RPBE//r2SCAN+rVV10 gives the reaction NMe2* + H* → HNMe2 (ligand's removal by adsorbed hydrogen; following HNMe2 → NMe2* + H*) on bare Cu(111) (0.88 nm² cell) (remark: not checked against measurements) a reaction energy (to the separated products) of -1.00 eV, a reaction energy (to the adsorbed products, before desorption) of -1.02 eV and a desorption energy of the gaseous product of 0.02 eV.
r2SCAN+rVV10 gives the reaction N-SiH(NMe2)2* + NH2 → N-SiH(NH2)(NMe2)* + NMe2 (ligand's substitution by a radical; following N-H* + SiH(NMe2)3 → N-SiH(NMe2)2* + HNMe2; the grafted Si is bonded to one NH of the surface) on β-Si3N4(0001) with 6.0 NH2 and 6.0 NH per nm² (1.50 nm² cell) (remark: not checked against measurements) a reaction energy (from the separated reactants to the separated products) of -0.60 eV, a reaction energy (from the separated reactants to the adsorbed products, before desorption) of -1.01 eV and a desorption energy of the gaseous product of 0.41 eV.
RPBE//rev-vdW-DF2 predicts that SiH3OCH(CH3)2* → CH3CH(CH3)O* + SiH3* on the Si/Ti-terminated C54-TiSi2(131) surface, indexed with a < b < c (remark: not checked against measurements) has a reaction energy (each species adsorbed separately) of -1.02 eV.
RPBE//rev-vdW-DF2 gives CH3CH2CH2(ads) → CH3CHCH2(ads) + H(ads) on the Rh(100) surface (remark: not checked against measurements) a reaction energy (each species adsorbed separately) of -0.25 eV.
PBE0-D3(BJ) on r2SCAN+rVV10 geometries predicts that the reaction B-C + HBr → B-Br + H-C of one molecule with one B-C bond in amorphous SiBCN with 8% H (modelled as Si28B24N54C8H10) (mean over 3 typical bonds) (remark: the same calculation in r2SCAN+rVV10 missed its lab check on reaction energies; the glass is a bond-switching model; this glass's gap and easiest reactions may be those of defects; many such bonds gave no path) has a reaction energy (from the free gas and the empty glass, negative if favourable) of 0.34 eV.
rev-vdW-DF2 on r2SCAN+rVV10 geometries predicts that the reaction Zn-O + HCl → Zn-Cl + H-O of one molecule with one Zn-O bond in ZnSnO3 (amorphous) (one representative bond, r = 1.93 Å, attacked atom Zn (neighbors O ×4), leaving atom O (neighbors Zn ×3, Sn ×1, angles to the bond 110°/119°/126°)) (remark: the same calculation in r2SCAN+rVV10 missed its lab check on reaction energies; a learned potential made the glass; other bonds change too; the search is unsure in glasses with a metal; the molecule falls apart with no barrier; the attacked bond doesn't fully break; the energy may include a settling of the glass) has a reaction energy (from the free gas and the empty glass, negative if favourable) of 0.81 eV.
RPBE//rev-vdW-DF2 predicts that the step in which adsorbed NH3 and adsorbed O react to give adsorbed NH2 and adsorbed OH on Al/Ru-terminated RuAl(110) (remark: not checked against measurements) has a reaction energy (each species adsorbed separately) of 0.47 eV.
HSE06-D3(BJ)//r2SCAN+rVV10 with a ωB97M-V cluster correction gives the reaction Cl* + H* → HCl(g) (recombinative desorption) at the two atoms of the upper terrace's last dimer (Ge-Cl and Ge-H) on otherwise hydrogen-covered silicon (001)-(2×1) surface with SB steps in the rebonded configuration (4.73 nm² supercell) (remark: not checked against measurements) a reaction energy (to the separated products) of 2.25 eV.
PBE0-D3(BJ) on r2SCAN+rVV10 geometries predicts that the reaction Si-O + NH3 → Si-NH2 + H-O of one molecule with one Si-O bond in amorphous SiOₓ with x = 1.5 (modelled as Si44O66) (at one 1.62 Å bond picked as typical, with the attacked Si bonded to 3 O and 1 Si, and the leaving O to 2 Si at an angle of 150° to the bond) (remark: the same calculation in r2SCAN+rVV10 missed its lab check on reaction energies; the glass is a bond-switching model; other bonds change too) has a reaction energy (from the free gas and the empty glass, negative if favourable) of 1.17 eV.
rev-vdW-DF2 gives the reaction Co(acac)3* → Co(acac)2* + acac* on Al/Co-terminated CoAl(110) (acac: acetylacetonate) (remark: this method puts whole depositions too far uphill; the program warned about an electronic state) a reaction energy (each species adsorbed separately) of -2.08 eV.
rev-vdW-DF2 predicts that SiBr2(CH3)2(a) → SiBr2CH3(a) + CH3(a) on the tungsten (110) surface (remark: not checked against measurements) has a reaction energy (each species adsorbed separately) of -1.62 eV.
rev-vdW-DF2//r2SCAN+rVV10 gives the etch step (*Si)2SiBr2 + Br2(g) → (*Si)SiBr3 + *SiBr (Br2 breaking the Si-Si back bond; once the site has reacted with 1 Br2) on (2×1)-reconstructed Si(100) carrying one Br on every dimer atom (1.18 nm² supercell) (remark: not checked against measurements; a ligand bridges two atoms, which the equation doesn't show; includes the strain of a crowded layer; one ligand starts as a bridge to another atom; other bonds change too) a reaction energy (from the separated reactants to the product) of -1.02 eV.
r2SCAN+rVV10//rev-vdW-DF2 predicts that N(CH3)2 loss from Al(CH2CHCH2)(N(CH3)2)* to give Al(CH2CHCH2)* + N(CH3)2* on NiAl(100) (Al-terminated) (remark: this method puts whole depositions too far uphill) has a reaction energy (each species adsorbed separately) of -0.07 eV.
rev-vdW-DF2 gives the dissociation of CHOH* into COH* and H* on the Si-terminated HfSi(210) surface (lattice parameters b < c < a) (remark: not checked against measurements) a reaction energy (each species adsorbed separately) of 0.45 eV.
rev-vdW-DF2 predicts that the reaction Al(dmap)Cl2* → Al(dmap)Cl* + Cl* on Al-terminated Ni2Al3(10-11) (dmap: 1-dimethylamino-2-propoxide) (remark: this method puts whole depositions too far uphill) has a reaction energy (each species adsorbed separately) of -0.39 eV.
ωB97M-V//r2SCAN+rVV10 gives the ligand transfer F* + SiCl4 → Cl* + SiFCl3, which hands Cl to a top Al atom (originally bonded to 5 F; already with 1 Cl in place of as many F) on alpha-AlF3 (01-12), 5-fold coordinated site (1.92 nm² supercell) (remark: not checked against measurements; other bonds change too; the ligand ends on another atom) a reaction energy (from the separated reactants to the separated products) of -0.22 eV and a desorption energy of the gaseous product of 0.16 eV.
r2SCAN+rVV10 gives the reaction O-H* + In(acac)3 → O-In(acac)2* + Hacac (first ligand exchange) on β-Ga2O3(010), hydroxylated, terminal OH 5.8 nm⁻², bridging OH 5.8 nm⁻² (1.37 nm² supercell) (remark: not checked against measurements) a reaction energy (from the separated reactants to the separated products) of -0.97 eV, a reaction energy (from the separated reactants to the separated products, at the best site found) of -1.33 eV, a reaction energy (from the separated reactants to the adsorbed products, before desorption) of -1.77 eV and a desorption energy of the gaseous product of 0.80 eV.
RPBE//rev-vdW-DF2 predicts that the reaction Co(iPr-amd)2* → Co(CH3CH(CH3)NC(CH2)NCH(CH3)CH3)(iPr-amd)* + H* on Co/Si-terminated CoSi2(110) (iPr-amd: N,N'-diisopropylacetamidinate) (remark: this method puts whole depositions too far uphill; may be bound too weakly, as this method favours another spin) has a reaction energy (each species adsorbed separately) of -0.18 eV.
RPBE//r2SCAN+rVV10 predicts that the reaction H* + H* → H2(g) (recombinative desorption) at neighbouring atoms of two dimers in one row (Ge-H and Sn-H) on H-covered Ge(001)-2×1 (2.56 nm² supercell) (remark: not checked against measurements) has a reaction energy (to the separated products) of 0.66 eV, a reaction energy (to the adsorbed products, before desorption) of 0.69 eV and a desorption energy of the gaseous product of -0.02 eV.
optB88-vdW//rev-vdW-DF2 gives the reaction CH3CH(CH3)N* → CH3C(CH3)N* + H* on Ni/Si-terminated NiSi(010) (axes b < a < c) (remark: not checked against measurements) a reaction energy (each species adsorbed separately) of 0.19 eV.
rev-vdW-DF2 gives the reaction of adsorbed Al(CH3)3 with adsorbed MoF5 to form adsorbed Al(CH3)3F and MoF4 on Mo(110) (remark: this method puts whole depositions too far uphill) a reaction energy (each species adsorbed separately) of -0.47 eV.
rev-vdW-DF2//r2SCAN+rVV10 predicts that the ligand transfer O* + WOF4 → O-WOF3* + F*, which hands F to a top Hf atom (originally bonded to 6 O) on clean monoclinic HfO2(-111) surface (1.31 nm² supercell) (remark: not checked against measurements; the ligand ends on another atom) has a reaction energy (from the separated reactants to the product, at the best site found) of -2.60 eV.
r2SCAN+rVV10//rev-vdW-DF2 gives the reaction Al(CH3CH(CH2)CH3)2* + CuCl* → Al(CH3CH(CH2)CH3)2Cl* + Cu* on Al/Cu-terminated η2-CuAl(001) (axes b < c < a) (remark: this method puts whole depositions too far uphill) a reaction energy (each species adsorbed separately) of 0.18 eV.
ωB97M-V//r2SCAN+rVV10 gives the reaction O-GaEt2* + O3 → O-GaEt(OOOEt)* (oxidant's insertion; following O-H* + GaEt3 → O-GaEt2* + C2H6; the grafted Ga is bonded to one O and one OH of the surface) on α-cristobalite SiO2(101) with 4.9 single Si-OH groups per nm² (1.63 nm² supercell) (remark: not checked against measurements) a reaction energy (from the separated reactants to the product) of -3.41 eV and a reaction energy (from the separated reactants to the product, at the best site found) of -3.60 eV.